DFT results

Compound & Space group & System & Theory & Remark & Isotropic ⁹⁹Tc hyperfine coupling a [MHz] & Axial ⁹⁹Tc hyperfine coupling b (A∥ = a + 2b) [MHz] \\
\hline
alpha-aluminum(III) oxide & R$\bar{3}$c, no. 167 & substitutional Tc on the Al site, charge +1, spin 3/2, about C3 symmetry, nucleus: Tc with 6 O at 1.96 to 2.00 Å, part of the defect and with the most spin & DD-PBE0 on HSE06 geometries & transition-metal guests' couplings missed their lab check; the orbital term is left out, and may be large & -381 & 2.04 \\